We ran PBEsol on Sn at the [1-10] Σ11 (332) symmetric tilt grain boundary in bcc Mo (one solute atom per 0.93 nm²) (remark: only its sign in r2SCAN was checked against measurements) and found that its Rice-Wang strengthening energy per solute atom (positive = strengthening, negative = embrittling), solute in its most stable site on either fracture surface is -1.90 eV.

We ran PBEsol on S solute atom at the Σ3 (112) symmetric tilt grain boundary about [1-10] in fcc Ir (one solute atom per 0.72 nm²) (remark: only its sign in r2SCAN was checked against measurements) and found that its Rice-Wang strengthening energy per solute atom (positive = strengthening, negative = embrittling), solute in its most stable site on either fracture surface is -3.79 eV.

We ran r2SCAN on the interfacial nitrogen interstitial in coincidence-matched Al3Sc(111)/Ti(0001) (one solute atom per 0.87 nm², matched at 1:4 surface cells, rotated by 0°, Ti strained by -1.6% and -1.6%) (remark: this method missed its lab check; an idealized interface, with no sites tried inside the Ti; a lower, rearranged form isn't counted; the conductor would break within itself first) and found that its Rice-Wang strengthening energy per solute atom (positive = strengthening, negative = embrittling), solute remaining on the Ti surface is -0.61 eV and its change in work of separation per unit area (solute on the Ti fracture surface) is -0.11 J/m2.

When Mn impurity at the Σ5 (310)[001] symmetric tilt grain boundary in face-centered cubic Cu (one solute atom per 0.81 nm²) is calculated with r2SCAN (remark: only its sign was checked against measurements), the Rice-Wang strengthening energy per solute atom (positive = strengthening, negative = embrittling), solute left at its as-cleaved site is 0.41 eV and the change in work of separation per unit area (solute left in its as-cleaved position) is 0.08 J/m2.

We ran RPBE on Cl on the Si site at the (114)[1-10] symmetric tilt grain boundary in C11b WSi2 (one solute atom per 0.82 nm²) (remark: not checked against measurements) and found that its Rice-Wang strengthening energy per solute atom (positive = strengthening, negative = embrittling), solute in its most stable site on either fracture surface is -3.84 eV.

When Th at the Ir(111)/TiN(111) coincidence interface with N-terminated TiN (one solute atom per 1.02 nm², matched at 16:13 surface cells, rotated by 13.9°, TiN strained by 0.8% and 0.8%) is calculated with PBEsol (remark: the same calculation in r2SCAN missed its lab check; an idealized interface, with no sites tried inside the TiN), the Rice-Wang strengthening energy per solute atom (positive = strengthening, negative = embrittling), solute remaining on the Ir surface is -0.11 eV.

We ran RPBE on Ag substituting for Ni at the Σ5 (310)[001] symmetric tilt grain boundary in CsCl-type NiAl (one solute atom per 0.78 nm²) (remark: not checked against measurements) and found that its Rice-Wang strengthening energy per solute atom (positive = strengthening, negative = embrittling), solute in its most stable site on either fracture surface is -1.12 eV.

When In at the coincidence interface of Cu(111) with Si-terminated 3C-SiC(111) (one solute atom per 0.72 nm², matched at 13:9 surface cells, rotated by 13.9°, SiC strained by -1.4% and -1.4%) is calculated with r2SCAN (remark: this method missed its lab check; an idealized interface, with no sites tried inside the SiC; the conductor would break within itself first), the Rice-Wang strengthening energy per solute atom (positive = strengthening, negative = embrittling), solute remaining on the Cu surface is -1.17 eV and the change in work of separation per unit area (solute on the Cu fracture surface) is -0.26 J/m2.

When C_Si at the CoSi2(111)/Ti(0001) coincidence interface (Si-terminated CoSi2) (one solute atom per 0.86 nm², matched at 7:12 surface cells, rotated by 10.9°, Ti strained by -2.2% and -2.2%) is calculated with RPBE (remark: the same calculation in r2SCAN missed its lab check; an idealized interface, with no sites tried inside the Ti; the partner has distorted; the fracture surfaces are metastable; the interface was relaxed in a higher electronic state; a lower, rearranged form isn't counted; the conductor would break within itself first), the Rice-Wang strengthening energy per solute atom (positive = strengthening, negative = embrittling), solute remaining on the Ti surface is -0.12 eV.

We ran PBEsol on interstitial C at the metastable form of the coincidence interface of Si-terminated NiSi2(111) with O-terminated α-quartz SiO2(0001) (one solute atom per 0.88 nm², matched at 7:4 surface cells, rotated by 19.1°, SiO2 strained by 2.4% and 2.4%) (remark: the same calculation in r2SCAN missed its lab check; an idealized interface, with no sites tried inside the SiO2; the partner has distorted; the clean interface may be only metastable; the conductor would break within itself first; the fracture surfaces are metastable; the bare oxygen-rich face may have a lower form) and found that its Rice-Wang embrittlement energy per solute atom, signed negative for embrittlers and positive for cohesion enhancers, solute ending up on the NiSi2 fracture surface is -0.26 eV.

We ran r2SCAN on Sn at the Rh/α-Al2O3 coincidence phase boundary, (111) plane of Rh against the Al-terminated (0001) plane of α-Al2O3 (one solute atom per 0.75 nm², matched at 3:1 surface cells, rotated by 30°, Al2O3 strained by -2.2% and -2.2%) (remark: this method missed its lab check; an idealized interface, with no sites tried inside the Al2O3; the cell's two interfaces act on each other across the thin layer; a lower structure may exist; a lower, rearranged form isn't counted; the host has moments that may be an artifact) and found that its Rice-Wang strengthening energy per solute atom (positive = strengthening, negative = embrittling), solute remaining on the Rh surface is -1.08 eV and its change in work of separation per unit area (solute on the Rh fracture surface) is -0.23 J/m2.

When C segregant at the Ta-terminated Ir(111)/WC-type TaN(0001) coincidence interface (one solute atom per 1.02 nm², matched at 16:13 surface cells, rotated by 13.9°, TaN strained by 2.7% and 2.7%) is calculated with RPBE (remark: the same calculation in r2SCAN missed its lab check; an idealized interface, with no sites tried inside the TaN; the conductor would break within itself first), the Rice-Wang embrittlement energy per solute atom, signed negative for embrittlers and positive for cohesion enhancers, solute ending up on the TaN fracture surface is -1.23 eV.

We ran RPBE on carbon at the Σ5 (310)[001] symmetric tilt grain boundary in bcc tungsten (one solute atom per 0.79 nm²) (remark: only its sign in r2SCAN was checked against measurements) and found that its Rice-Wang strengthening energy per solute atom (positive = strengthening, negative = embrittling), solute in its most stable site on either fracture surface is -0.52 eV.

We ran r2SCAN on Cl solute atom at the Σ3 (111) symmetric tilt grain boundary about [1-10] in fcc Rh (one solute atom per 0.75 nm²) (remark: only its sign was checked against measurements; the host has moments that may be an artifact) and found that its Rice-Wang strengthening energy per solute atom (positive = strengthening, negative = embrittling), solute left at its as-cleaved site is -3.63 eV and its change in work of separation per unit area (solute left in its as-cleaved position) is -0.77 J/m2.

When Co substituting for Cu at the (112)[1-10] symmetric tilt grain boundary in θ-CuAl2 (one solute atom per 0.83 nm²) is calculated with r2SCAN (remark: not checked against measurements; the fracture surfaces are metastable), the Rice-Wang strengthening energy per solute atom (positive = strengthening, negative = embrittling), solute left at its as-cleaved site is 0.81 eV, the change in work of separation per unit area (solute left in its as-cleaved position) is 0.16 J/m2 and the energy to transfer the solute from a substitutional site in bulk CuAl2 to the free-surface site where cleavage leaves it is 0.27 eV.

When Ru substituting for Si at the Σ11 (113)[1-10] symmetric tilt grain boundary in fluorite CoSi2 (one solute atom per 0.94 nm²) is calculated with r2SCAN (remark: not checked against measurements; the host has moments that may be an artifact; the fracture surfaces are metastable), the Rice-Wang strengthening energy per solute atom (positive = strengthening, negative = embrittling), solute in its most stable site on either fracture surface is -0.49 eV, the ΔW_sep per unit area with the solute on its preferred fracture surface, at the most stable site is -0.08 J/m2 and the surface segregation energy from a substitutional site in bulk CoSi2, solute at its most stable site on either fracture surface (negative if bound) is -1.49 eV.

When the interfacial boron interstitial in coincidence-matched Al3Sc(111)/Ru(0001) (one solute atom per 0.87 nm², matched at 3:13 surface cells, rotated by 16.1°, Ru strained by 2.7% and 2.7%) is calculated with PBEsol (remark: the same calculation in r2SCAN missed its lab check; an idealized interface, with no sites tried inside the Ru; the conductor would break within itself first), the Rice-Wang strengthening energy per solute atom (positive = strengthening, negative = embrittling), solute remaining on the Ru surface is -0.45 eV.

When H at the coincidence interface of Ir(111) with bcc Ta(110) (one solute atom per 0.77 nm², matched at 6:5 surface cells, rotated by 19.5°, Ta strained by 0.8% and -1.3%) is calculated with RPBE (remark: the same calculation in r2SCAN missed its lab check; an idealized interface, with no sites tried inside the Ta; the conductor would break within itself first), the Rice-Wang strengthening energy per solute atom (positive = strengthening, negative = embrittling), solute remaining on the Ir surface is -0.30 eV.

When Zr in hcp Ru at the symmetric tilt grain boundary with boundary plane (10-11) and rotation axis [1-210] (one solute atom per 0.66 nm²) is calculated with RPBE (remark: only its sign in r2SCAN was checked against measurements), the Rice-Wang strengthening energy per solute atom (positive = strengthening, negative = embrittling), solute in its most stable site on either fracture surface is -0.81 eV.

We ran RPBE on Ti-segregated Mo(110)/3C-SiC(111) coincidence interface, Si-terminated (one solute atom per 0.84 nm², matched at 6:5 surface cells, rotated by 19.5°, SiC strained by 2.3% and 0.2%) (remark: the same calculation in r2SCAN missed its lab check; an idealized interface, with no sites tried inside the SiC) and found that its Rice-Wang strengthening energy per solute atom (positive = strengthening, negative = embrittling), solute remaining on the Mo surface is 0.03 eV.

When C substituting for Si at the coincidence interface between O-terminated α-quartz SiO2(0001) and B20 CoSi(001) (one solute atom per 1.54 nm², matched at 8:7 surface cells, rotated by 0°, SiO2 strained by 2.9% and 1.8%) is calculated with RPBE (remark: the same calculation in r2SCAN missed its lab check; an idealized interface, with no sites tried inside the SiO2; the partner has distorted; the host has moments that may be an artifact; the interface was relaxed in a higher electronic state; the conductor would break within itself first; the fracture surfaces are metastable; the bare oxygen-rich face may have a lower form), the Rice-Wang embrittlement energy per solute atom, signed negative for embrittlers and positive for cohesion enhancers, solute ending up on the CoSi fracture surface is -1.38 eV.

We ran r2SCAN on interfacial Si at coincident Ru(0001)/w-AlN(000-1) (N-terminated) (one solute atom per 0.76 nm², matched at 4:3 surface cells, rotated by 30°, AlN strained by 0.5% and 0.5%) (remark: this method missed its lab check; an idealized interface, with no sites tried inside the AlN) and found that its Rice-Wang strengthening energy per solute atom (positive = strengthening, negative = embrittling), solute remaining on the Ru surface is -0.34 eV and its change in work of separation per unit area (solute on the Ru fracture surface) is -0.07 J/m2.

We ran r2SCAN on Cl at the coincidence interface of Rh(111) with β-Si3N4(0001) (one solute atom per 1.56 nm², matched at 25:3 surface cells, rotated by 30°, Si3N4 strained by 2% and 2%) (remark: this method missed its lab check; an idealized interface, with no sites tried inside the Si3N4; the host has moments that may be an artifact; may not be fully relaxed; includes a transfer of charge that parted faces wouldn't have) and found that its Rice-Wang embrittlement energy per solute atom, signed negative for embrittlers and positive for cohesion enhancers, solute ending up on the Si3N4 fracture surface is -2.46 eV and its solute effect on work of separation, ΔW_sep per unit area, solute on the Si3N4 cleavage surface is -0.25 J/m2.

When interstitial H at the metastable form of the coincidence interface of Al3Sc(111) with N-terminated wurtzite AlN(000-1) (one solute atom per 1.16 nm², matched at 4:13 surface cells, rotated by 13.9°, AlN strained by 3.2% and 3.2%) is calculated with RPBE (remark: the same calculation in r2SCAN missed its lab check; an idealized interface, with no sites tried inside the AlN; the clean interface may be only metastable; the conductor would break within itself first; the fracture surfaces are metastable; includes a transfer of charge that parted faces wouldn't have), the Rice-Wang embrittlement energy per solute atom, signed negative for embrittlers and positive for cohesion enhancers, solute ending up on the AlN fracture surface is -1.95 eV.